Computed values

Within r²SCAN, a (110)-oriented surface of TaNiGa intermetallic (F-43m) (outermost layer half a layer of TaNiGa, subsurface TaNiGa, from the bulk band edges) is found to have an IP of 4.6 eV.
A self-trapped electron in NaPr(SeO4)2 (P-1) was studied in r²SCAN, where its self-trapping energy equals 1.74 eV, its trap level below the conduction band edge equals 4.12 eV, its lattice distortion energy equals 2.38 eV and its migration barrier equals 1.26 eV.
Nb/Ni site exchange in niobium nickel phosphide (NbNi₄P₁₆) (C2/c) (charge: 0) was studied in r²SCAN, where its site-exchange energy for two neighboring atoms equals 3.74 eV.
Within r²SCAN, a neutral S vacancy in La4FeSb2S10 (Pbcm) (site 8e at 0.21 0.59 0.6, S-rich) is found to have an unrelaxed E_form of 2.47 eV and a net magnetic moment change Δμ of 0.0 μB.